Calculated properties

HISS gives lead(IV) sulfide in Pnnm a V/N of 27.9 A^3/atom.
PET-MAD-S 1.6 (machine-learned potential) predicts that ordered Sn0.25Si0.75 in P-6m2 has a V/N of 23.6 A^3/atom.
HSE gives HfRh2Cu in P4/mmm a V/N of 14.6 A^3/atom.
r²SCAN gives HfTa2N in P4/nmm a V/N of 15.1 A^3/atom.
MACE-MPA-0 (machine-learned potential) predicts that AlGaZn3Se6 in R3m has a V/N of 24.0 A^3/atom.
EAM (force field) gives AlTa8 in I4/mmm ((001)-plane biaxial strain: +0.5%) a V/N of 18.2 A^3/atom.
TM predicts that Al2Ga3As4Sb in R3m has a V/N of 23.7 A^3/atom.
LDA predicts that Ir5Ta3 in Amm2 (P = 12 GPa) has a V/N of 14.5 A^3/atom.